First-principles data

Crystal & Case & Theory & Remark & Molecular adsorption energy (negative if bound) [eV] \\
\hline
bare Ru(0001) & tetrakis(dimethylamido)hafnium adsorbed on a full inhibitor layer of 2,2,6,6-tetramethyl-3,5-heptanedione (enol) (bound by Hthd → C11H19O2* + ½ H2; 1.9 per nm²), 1.57 nm² cell & rev-vdW-DF2//r2SCAN+rVV10 & not checked against measurements & -0.56 \\